| Formula | Space group | Theory | Result |
|---|---|---|---|
| Hf₂TiPt₃Zn₃ | Cmcm | r2SCAN, with independent particles | Im(ñ) of the film at 193 nm 2.38; real part of the film's complex refractive index at 193 nm 1.86; layer thickness d (OD = 3, λ = 193 nm) 45 nm |
| La2AsI2 | R-3m | r2SCAN, with independent particles | Im(ñ) of the film at 193 nm 1.84; real part of the film's complex refractive index at 193 nm 2.28 |